crystal	space group	case	theory	work function [eV]
Ti4GaGeN2	P-6m2	(11-20) surface, 6.0 Å film	r2SCAN meta-GGA	3.5
Ti2NbAl9(001)	Immm	t_film = 17.2 Å	r2SCAN+rVV10+SOC	4.5
PtAg	-	(10-11) surface slab, thickness ≈ 9 Å, indexed as {20-21} in the underlying hexagonal cell	DFT-LDA	4.9
Ru2Si	-	(010) surface slab, t ≈ 8 Å, outermost Ru atoms replaced with W	DFT (PBEsol)	4.8
BaCu2Si(100)	Pmmn	t_film = 12.5 Å	r2SCAN+SOC	2.8
ScTiGe4	-	(010) surface slab, thickness ≈ 9 Å, indices referred to the ordered cell, Lu substituted for the outermost Sc	r2SCAN meta-GGA	4.3
Ti2TaNbO8	Immm	(010) surface, 9.9 Å film	HSE06 hybrid DFT	4.3
TiRu	-	(110) surface slab, ca. 9 Å thick	DFT (PBEsol)	4.6
Y2Au2Bi	P4/mbm	(100) surface, 11.8 Å film	rev-vdW-DF2	3.9
Zr4Zn3Al(110)	P4/mmm	t_film = 6.5 Å	HSE06 hybrid DFT	3.9
Au2Cu3InSn6(10-10)	P-3m1	t_film = 11.2 Å	r2SCAN+SOC	4.3
CaLa2Ir(11-20)	R-3m	t_film = 4.1 Å	DFT (PBEsol)	2.8
NiGe4(001)	P4/nbm	t_film = 10.4 Å	DFT-LDA	4.7
Sn3AsTe2(001)	C2/m	t_film = 6.6 Å	HSE06 hybrid DFT	4.8
Zr4CoPt(100)	I422	t_film = 6.5 Å	DFT (PBEsol)	3.1
HfIrSn	-	(110) surface slab, t ≈ 9 Å, outermost Ir atoms replaced with Pt	BEEF-vdW	4.5